We ran ωB97X-D3(BJ) on the gas-phase ligand exchange Rh(hfac)(CO)2 + SiH2I2 → RhI(CO)2 + SiH2IOC(CF3)(CHC(CF3)(O)) (hfac: hexafluoroacetylacetonate) and found that its d(Rh-O) for the reacting bond of reactant 1 is 2.05 Å, its Mayer bond order of the reacting Rh-O bond in the first reactant is 0.74, its Hirshfeld charge of Rh in the first reactant is 0.25 e, its Si–I bond length (reacting bond, second reactant) is 2.41 Å, its second-reactant Mayer bond order for the Si–I bond that undergoes reaction is 1.18 and its net atomic charge of Si in the second reactant from Hirshfeld analysis is 0.24 e.